Computed values

Within sX-LDA, a 2D slab of CaPb₂Br₆ in C2/m (1-layer) is found to have a computed band gap of 3.70 eV.

BaMgAu₂Zn₂(10-10) in P-3m1 (thickness t = 11.7 Å) was studied in HISS, where its computed band gap equals 0.00 eV.

Sn₃AsTe₂(110) in I4/mmm (thickness t = 9.1 Å) was studied in PBEsol, where its computed band gap equals 0.00 eV.

Within sX-LDA, KGeVCl₆ in P312 is found to have a computed band gap of 2.14 eV.